| Compound | Space group | Case | Functional | Result |
|---|---|---|---|---|
| GaAu₂PdSc₄ | R-3m, no. 166 | neutral palladium on the gold site, periodic cell with 32 atoms | r²SCAN | average DOS within approximately ±0.4 eV of the Fermi level 0.638 states/eV per atom |
| Ta2MoZn | P4/mmm | - | optB88-vdW | average DOS within approximately ±0.4 eV of the Fermi level 0.504 states/eV per atom |
| δ-Al₃Pd₂ | - | zinc-for-palladium substitution, 1 out of 18 | mBEEF | average DOS within approximately ±0.4 eV of the Fermi level 0.227 states/eV per atom |
| Sn₃Ge₅ | Cm, no. 8 | neutral germanium monovacancy (site 2 of 5), periodic cell with 32 atoms | GGA-PBEsol | average DOS within approximately ±0.4 eV of the Fermi level 0.221 states/eV per atom |
| Si₅Ge₂Sn₃ | Imm2, no. 44 | arsenic-for-germanium substitution (next to 4 Sn), 1 out of 6 | GGA-PBEsol | average DOS within approximately ±0.4 eV of the Fermi level 0.197 states/eV per atom |
| Ti₅GeSi₂ | Ama2, no. 40 | neutral interstitial silicon, periodic cell with 32 atoms | GGA-PBEsol | average DOS within approximately ±0.4 eV of the Fermi level 0.679 states/eV per atom |
| ZnRh₃La₂Si₄ | P-4m2, no. 115 | gold-for-rhodium substitution (5-fold site), 1 out of 12 | r²SCAN | average DOS within approximately ±0.4 eV of the Fermi level 0.531 states/eV per atom |
| Ag₂Pt₇La₃ | C2/m, no. 12 | - | HSE | average DOS within approximately ±0.4 eV of the Fermi level 0.426 states/eV per atom |
| Sn₂GaPd₉ | P4/mmm, no. 123 | - | AM05 | average DOS within approximately ±0.4 eV of the Fermi level 0.628 states/eV per atom |
| La6CoZn2 | P-62m | Au substituting for Zn, 1 in 6 | r²SCAN+SOC | average DOS within approximately ±0.4 eV of the Fermi level 1.139 states/eV per atom |
| Sc4InSnC2 | P-6m2 | Nb substituting for Sc (site 1 of 2), 1 in 16 | GGA-PBEsol | average DOS within approximately ±0.4 eV of the Fermi level 0.494 states/eV per atom |
| PtCo₃Sc₂ | R-3m, no. 166 | neutral oxygen interstitial, periodic cell with 24 atoms | GGA-PBEsol | average DOS within approximately ±0.4 eV of the Fermi level 0.970 states/eV per atom; near-EF spin polarization -30.03 %; total magnetization of the cell 9.148 Bohr magnetons; maximum local spin moment 1.002 Bohr magnetons |
| La₃Te₄ | I-43d, no. 220 | selenium-for-tellurium substitution, 1 out of 16 | r²SCAN | average DOS within approximately ±0.4 eV of the Fermi level 0.797 states/eV per atom |
| 1T-vanadium diselenide | - | silicon-for-selenium substitution, 1 out of 18 | rVV10 | average DOS within approximately ±0.4 eV of the Fermi level 0.688 states/eV per atom; near-EF spin polarization 11.12 %; total magnetization of the cell 5.045 Bohr magnetons; maximum local spin moment 0.969 Bohr magnetons |
| BiSn₂Ba₅ | I4/mcm, no. 140 | neutral bismuth monovacancy, periodic cell with 32 atoms | LDA | average DOS within approximately ±0.4 eV of the Fermi level 0.613 states/eV per atom |
| Au₂Cu₂Co₃Sc₂ | Fmm2, no. 42 | - | r²SCAN | average DOS within approximately ±0.4 eV of the Fermi level 0.534 states/eV per atom; near-EF spin polarization -24.90 %; maximum local spin moment 1.662 Bohr magnetons |
| Sr2CuO3 | Immm | Nb substituting for Cu, 1 in 5 | r²SCAN | average DOS within approximately ±0.4 eV of the Fermi level 0.165 states/eV per atom |
| Sn₃Au₂Pd | R-3c, no. 167 | nickel-for-palladium substitution, 1 out of 4 | r²SCAN | average DOS within approximately ±0.4 eV of the Fermi level 0.361 states/eV per atom |
| AlGaAu₂Ba | Cmme, no. 67 | palladium-for-gold substitution (5-fold site), 1 out of 12 | GGA-PBEsol | average DOS within approximately ±0.4 eV of the Fermi level 0.567 states/eV per atom |
| Ni₂Nb₂GeSi | Pmc2₁, no. 26 | - | HSE | average DOS within approximately ±0.4 eV of the Fermi level 0.421 states/eV per atom |
| Ga₈Sr₃ | P-1, no. 2 | neutral strontium monovacancy (14-fold site), periodic cell with 44 atoms | GGA-PBEsol | average DOS within approximately ±0.4 eV of the Fermi level 0.415 states/eV per atom |
| MoW₂Si₅C₈ | R3m, no. 160 | germanium-for-carbon substitution (site 1 of 8), with 12.5% germanium | rVV10 | average DOS within approximately ±0.4 eV of the Fermi level 0.401 states/eV per atom |
| orthorhombic palladium monosilicide | - | - | MS-PBEl | average DOS within approximately ±0.4 eV of the Fermi level 0.273 states/eV per atom |
| InAu₃Sc₂ | P-3m1, no. 164 | - | r²SCAN | average DOS within approximately ±0.4 eV of the Fermi level 0.479 states/eV per atom |